{"compound": "SnBr2", "space_group": "C2/c", "method": "r²SCAN", "enthalpy of formation [eV per atom]": -0.80, "lab value": "SnBr2 (Pnma): formation enthalpy -266.1 kJ/mol (298 K)"}
{"compound": "V2SiS4", "space_group": "Fd-3m", "method": "r²SCAN", "enthalpy of formation [eV per atom]": -1.03}